Compound & Case & Method & Remark & Result \\
\hline
NO-covered Sc/Si-terminated ScSi(010) (c < a < b setting) & 1.16 nm² surface supercell & rev-vdW-DF2 & not checked against measurements; the surface itself rearranges; the program warned about an electronic state & mean adsorption energy per adsorbate (negative if bound) (3.4 per nm²) -3.44 eV \\
Al-terminated RuAl(100) with an adlayer of CH$_{3}$ & 1.07 nm² surface supercell & RPBE//rev-vdW-DF2 & not checked against measurements & mean adsorption energy per adsorbate (negative if bound) (9.3 per nm²) -1.44 eV; mean adsorption energy per adsorbate (negative if bound) (10.2 per nm²) -1.24 eV; mean adsorption energy per adsorbate (negative if bound) (11.2 per nm²) -1.04 eV \\
adlayer of tmeda on Ni/Si-terminated NiSi(010) (axes b < a < c) & 1.16 nm² cell, tmeda: tetramethylethylenediamine & RPBE//rev-vdW-DF2 & not checked against measurements & mean adsorption energy per adsorbate (negative if bound) (1.7 per nm²) 0.64 eV; mean adsorption energy per adsorbate (negative if bound) (2.6 per nm²) 0.60 eV \\
layer of Zn adatoms on the (0001) surface of Co & 0.85 nm² surface supercell & optB88-vdW//rev-vdW-DF2 & not checked against measurements; lies above a mixture of thinner and denser layers in rev-vdW-DF2 & mean adsorption energy per adsorbate (negative if bound) (4.7 per nm²) -1.40 eV; mean adsorption energy per adsorbate (negative if bound) (7.1 per nm²) -1.45 eV; mean adsorption energy per adsorbate (negative if bound) (9.4 per nm²) -1.45 eV \\
CH$_{3}$ adlayer on the Al/Ir-terminated IrAl(110) surface & 1.02 nm² surface supercell & rev-vdW-DF2 & not checked against measurements & mean adsorption energy per adsorbate (negative if bound) (1.0 per nm²) -2.04 eV; mean adsorption energy per adsorbate (negative if bound) (3.9 per nm²) -2.08 eV; mean adsorption energy per adsorbate (negative if bound) (5.9 per nm²) -2.07 eV; mean adsorption energy per adsorbate (negative if bound) (6.8 per nm²) -2.07 eV; mean adsorption energy per adsorbate (negative if bound) (7.8 per nm²) -2.05 eV; mean adsorption energy per adsorbate (negative if bound) (8.8 per nm²) -1.93 eV \\
NO(ads) on tetragonal WSi$_{2}$(112), Si termination & 1.24 nm² surface supercell & r²SCAN+rVV10//rev-vdW-DF2 & not checked against measurements; the surface itself rearranges; lies above a mixture of thinner and denser layers in rev-vdW-DF2 & mean adsorption energy per adsorbate (negative if bound) (8.0 per nm²) -2.45 eV \\
layer of NO adsorbed on the silicon-terminated (210) face of TiSi (indexed with b < c < a) & 0.97 nm² surface supercell & RPBE//rev-vdW-DF2 & not checked against measurements; at best metastable in rev-vdW-DF2 & mean adsorption energy per adsorbate (negative if bound) (5.1 per nm²) -2.09 eV; mean adsorption energy per adsorbate (negative if bound) (6.2 per nm²) -1.91 eV \\
adsorbed layer of C$_{6}$H$_{6}$ on Si-terminated C54-TiSi$_{2}$(111) & 1.82 nm² surface supercell & r²SCAN+rVV10//rev-vdW-DF2 & not checked against measurements; at best metastable in rev-vdW-DF2; a forced packing, past saturation; lies above a mixture of thinner and denser layers in rev-vdW-DF2 & mean adsorption energy per adsorbate (negative if bound) (3.9 per nm²) 0.85 eV \\
adlayer of cod on Si-terminated PtSi(011) (axes b < a < c) & 1.58 nm² cell, cod: 1,5-cyclooctadiene & optB88-vdW//rev-vdW-DF2 & not checked against measurements; a forced packing, past saturation & mean adsorption energy per adsorbate (negative if bound) (3.8 per nm²) -1.15 eV \\
adlayer of PhMe on Mo(110) & 1.75 nm² surface supercell & r²SCAN+rVV10//rev-vdW-DF2 & not checked against measurements & mean adsorption energy per adsorbate (negative if bound) (0.6 per nm²) -2.94 eV; mean adsorption energy per adsorbate (negative if bound) (1.1 per nm²) -2.92 eV; mean adsorption energy per adsorbate (negative if bound) (1.7 per nm²) -2.83 eV; mean adsorption energy per adsorbate (negative if bound) (2.3 per nm²) -2.69 eV \\
adlayer of C$_{6}$H$_{6}$ on Al-terminated γ-TiAl(110) & 1.37 nm² surface supercell & rev-vdW-DF2 & not checked against measurements & mean adsorption energy per adsorbate (negative if bound) (0.7 per nm²) -0.48 eV; mean adsorption energy per adsorbate (negative if bound) (1.5 per nm²) -0.48 eV; mean adsorption energy per adsorbate (negative if bound) (2.2 per nm²) -0.47 eV; mean adsorption energy per adsorbate (negative if bound) (2.9 per nm²) -0.49 eV \\
Si-terminated IrSi(011) bearing a CO adlayer (axes b < a < c) & 1.57 nm² surface supercell & r²SCAN+rVV10//rev-vdW-DF2 & not checked against measurements; the surface itself rearranges; a forced packing, past saturation & mean adsorption energy per adsorbate (negative if bound) (14.0 per nm²) -0.77 eV \\
an adlayer of CO on Al-terminated θ-CuAl2(001) & 1.46 nm² cell & optB88-vdW//rev-vdW-DF2 & not checked against measurements; the surface itself rearranges; lies above a mixture of thinner and denser layers in rev-vdW-DF2 & mean adsorption energy per adsorbate (negative if bound) (2.7 per nm²) -0.99 eV; mean adsorption energy per adsorbate (negative if bound) (9.6 per nm²) -0.89 eV; mean adsorption energy per adsorbate (negative if bound) (16.4 per nm²) -0.57 eV \\
C$_{6}$H$_{6}$(ads) on tetragonal MoSi$_{2}$(112), Si termination & 1.24 nm² surface supercell & RPBE//rev-vdW-DF2 & not checked against measurements; the surface itself rearranges; a forced packing, past saturation & mean adsorption energy per adsorbate (negative if bound) (3.2 per nm²) 2.10 eV \\
adlayer of chd on Rh(211) & 1.07 nm² cell, chd: 1,3-cyclohexadiene & r²SCAN+rVV10//rev-vdW-DF2 & not checked against measurements; the slab's lower magnetic state isn't used & mean adsorption energy per adsorbate (negative if bound) (0.9 per nm²) -3.33 eV; mean adsorption energy per adsorbate (negative if bound) (1.9 per nm²) -3.30 eV; mean adsorption energy per adsorbate (negative if bound) (2.8 per nm²) -2.57 eV; mean adsorption energy per adsorbate (negative if bound) (3.7 per nm²) -1.93 eV \\
CO adlayer on the Ru/Si-terminated RuSi(110) surface (CsCl structure) & 0.97 nm² surface supercell & RPBE//rev-vdW-DF2 & not checked against measurements & mean adsorption energy per adsorbate (negative if bound) (1.0 per nm²) -1.40 eV; mean adsorption energy per adsorbate (negative if bound) (4.1 per nm²) -1.30 eV; mean adsorption energy per adsorbate (negative if bound) (6.2 per nm²) -1.22 eV; mean adsorption energy per adsorbate (negative if bound) (8.2 per nm²) -1.10 eV; mean adsorption energy per adsorbate (negative if bound) (9.3 per nm²) -0.92 eV; mean adsorption energy per adsorbate (negative if bound) (10.3 per nm²) -0.76 eV \\